Computed values

Calculations on P42/nmc tetragonal HfO₂ containing 3.12% yttrium and 3.12% niobium on the metal sites (fully relaxed Hf₃₀YNbO₆₄ supercell, one special quasi-random structure) with HSE06 on r²SCAN+rVV10 geometries (remark: the same calculation in r2SCAN+rVV10 missed its lab check) yield an energy relative to the polar o-phase (Pca2_1) of 63.7 meV per formula unit.

Calculations on dissociation of adsorbed CH₄ into CH₃* and H* on Si-terminated Mo₃Si(110) with harmonic transition-state theory on r²SCAN+rVV10//rev-vdW-DF2 (remark: the same calculation in rev-vdW-DF2 missed its lab check on barriers; the barrier may be too low, as DFT didn't follow the whole path) yield a log10 of the forward rate constant in s⁻¹ at 200 °C of -1.0, a log10 of the forward rate constant in s⁻¹ at 300 °C of 0.9, a log10 of the forward rate constant in s⁻¹ at 400 °C of 2.2, a log10 kb (s⁻¹ per site, unit coverages) at 300 °C of 4.5 and a log10 of the reactive sticking coefficient at 300 °C of -10.2.